First-principles data

HfZrO4 (space group Pc), Cu on Hf's site, polar orthorhombic phase, Hf and Zr in alternate (001) planes, charge +1, spin 2, about C1 symmetry, nucleus: Cu with 6 O at 1.94 to 2.22 Å, part of the defect and with the most spin by r2SCAN on HSE06 geometries (remark: not checked against measurements; this charge is never the stable one; a lower, rearranged state exists) => ⁶³Cu NQCC (eQV_zz/h) -3.84 MHz
alpha-quartz silicon dioxide (space group P3221, No. 154), Cu in an interstitial position adjacent to a substitutional N impurity at the O site, charge +2, spin 1, about C1 symmetry, nucleus: Cu with 1 N at 1.85 Å and 2 O at 1.91 to 2.21 Å, part of the defect, 1.85 Å from the atom with the most spin by DD-PBE0 on HSE06 geometries (remark: not checked against measurements) => ⁶³Cu NQCC (eQV_zz/h) -63.6 MHz